Calculated properties

| crystal | symmetry | case | method | remark | result | experimental value |
|---|---|---|---|---|---|---|
| Cs2RbBiF6 | Fm-3m | +0.8% biaxial strain in the (001) plane | r²SCAN | - | energy relative to the unstrained cell 0.360 meV/atom; mean in-plane stress, positive in tension 0.602 GPa | - |
| V2MoO8 | - | atomically thin sheet, uniaxially strained by +1% along a shortest lattice vector, transverse dimensions unchanged | r²SCAN | doubtful | electron affinity 7.15 eV | - |
| rhombohedral Ge7S3Se4 | R3m, rhombohedral | R3m ordering, 29% unlike pairs | MACE-MPA-0 (machine-learned potential) | without LO-TO splitting | highest zone-center phonon 254 cm-1 | - |
| H | Cmmm | +1.5% shear strain between [010] and [100] | rev-vdW-DF2 | - | calculated smallest direct gap 8.666 eV | unstrained H2 (solid, P63/mmc): band gap = 15.0 eV (solid molecular hydrogen) |